DFT results

At the r²SCAN level, Lu5 O24 Y11 (space group P1) shows a ∂E$_g$/∂p of 19.5 meV/GPa, a theoretical volume deformation potential of the band gap a$_V$ of -3.00 eV, a theoretical direct band gap deformation potential ∂E$_g$,dir/∂ln V of -3.02 eV and a B of 154 GPa.

At the r²SCAN level, Mg2 Pt3 Zn1 (space group P$\bar{3}$m1) shows an intensity reflection coefficient at 450 nm of 54 %, an intensity reflection coefficient at 550 nm of 60 %, an intensity reflection coefficient at 633 nm of 65 % and an intensity reflection coefficient at 650 nm of 66 %.

According to r²SCAN, Cu2 La1 O2 Sc1 Se2 (space group P4mm) has a modulus of the copper nuclear quadrupole coupling e²Qq/h of 9.67 MHz, a highest pure quadrupole resonance frequency of copper of 5.19 MHz, a principal EFG component V$_{zz}$ at the Sc site of 6.67 ×10²¹ V/m², a quadrupole asymmetry parameter for scandium of 0.00, a modulus of the scandium nuclear quadrupole coupling e²Qq/h of 35.5 MHz and a highest pure quadrupole resonance frequency of scandium of 7.60 MHz.

According to r2SCAN+rVV10, Cs1 O2 P1 S1 (space group P$\bar{1}$) has an effective mass of holes in a direction inclined at 20° to [10$\bar{1}$] of 5.2 m0, an effective mass of holes in a direction inclined at 19° to [011] of 6.0 m0 and an effective mass of holes in a direction inclined at 9° to [1$\bar{1}$1] of 12 m0.

According to r2SCAN+rVV10, vacancy-ordered double perovskite K$_2$TiCl$_6$ has a m$_e$* of 3.00 m0.

According to r2SCAN+rVV10, C$_{14}$H$_{10}$ClN$_3$O$_3$S (space group P$\bar{1}$) has a density of states effective mass for electrons of 6.9 m0, a N$_c$ at room temperature of 4.5e+20 cm^-3, an energy offset of the second conduction band from the first of 0.16 eV, a hole density-of-states effective mass of 15 m0, an effective density of states for holes at room temperature of 1.5e+21 cm^-3 and a ΔE(VB1–VB2) of 0.04 eV.

According to r²SCAN, Mg2NiSi2 (space group C2/m) has a shortest Ni–Si bond length of 2.29 Å and a shortest Mg–Si bond length of 2.75 Å.

According to r²SCAN, Na2 O5 Si2 (space group P2$_1$/c) has an average Bader volume per Na atom of 9.0 Å³, an average Bader volume per Si atom of 2.8 Å³ and an average Bader volume per O atom of 19.2 Å³.

According to r²SCAN, Pd2Pt3Zn4 (space group P-3m1) has a theoretical band gap in the presence of spin-orbit coupling of 0.00 eV.

At the r²SCAN level, YbCu2Ge2 (space group I4/mmm) shows a real permittivity ε′ at 633 nm of 0.43 and an imaginary dielectric function ε$_2$(633 nm) of 12.

At the r²SCAN level, the 121Sb Mössbauer spectrum of La2 Ni1 Rh3 Sb4 (space group P$\bar{4}$m2) shows a mean IS (vs. InSb) of 1.73 mm/s.

At the r²SCAN level, B5 Nd1 O10 Zn1 (space group P2$_1$/c) shows an electron effective mass along a direction 17° from [001] of 0.68 m0, an electron mass parallel to the b-axis of 0.79 m0 and an effective electron mass at 17° to the a* axis of 0.95 m0.

At the r2SCAN+rVV10 shifted to the HSE06 gap level, Ag2 Cl5 Y1 (space group C2/c) shows a direct absorption edge (α = 1 μm⁻¹) of 4.63 eV, a theoretical offset of the absorption onset above the band gap of 0.42 eV, a direct absorption edge (α = 10 μm⁻¹) of 4.98 eV, a coefficient of direct absorption for 589 nm light of 0.00 per μm and a limiting efficiency of a 0.5-micrometre-thick solar cell based on the direct absorption spectrum of 0.0 %.

At the r²SCAN level, O1 Sc3 Zn3 (space group Fd$\bar{3}$m) shows an average Bader volume per Sc atom of 11.7 Å³, an average Bader volume per Zn atom of 19.2 Å³ and an average Bader volume per O atom of 12.3 Å³.

At the r²SCAN level, Co1 Pt9 Sn2 (space group P4/mmm) shows a DOS at the Fermi level (SOC included) of 0.56 per eV per atom.

At the r²SCAN level, Cs1 O8 Rh1 S2 (space group P$\bar{3}$) shows a principal EFG component V$_{zz}$ at the S site of -2.91 ×10²¹ V/m², a quadrupole asymmetry parameter for sulfur of 0.00, a modulus of the sulfur nuclear quadrupole coupling e²Qq/h of 4.88 MHz and a highest pure quadrupole resonance frequency of sulfur of 2.44 MHz.